Simulation summary

## m-HfO₂, pair made of Ca replacing Hf and the H interstitial (Ca_Hf–Hᵢ), total magnetic moment 1 μB for q = -2 and 0 μB for q = -3, metastable configuration at q = -2
HSE06 results
remark: one charge is never the lowest (negative U); the pair isn't bound at some charges; the host also self-traps holes; such barriers missed their lab check, and real ones can be far lower
Marcus barrier height for hole trapping at the defect with charge -3: 0.14 eV